First-principles data

Formula	System	Theory	Remark	Shortest W_ads–Co_surf bond distance [angstrom]
WCl6 on clean Co(0001)	undissociated, 1.19 molecules/nm²	rev-vdW-DF2	partly dissociated, with a bond stretched by over 18%; at best metastable, as a reacted form is lower in r2SCAN+rVV10	2.73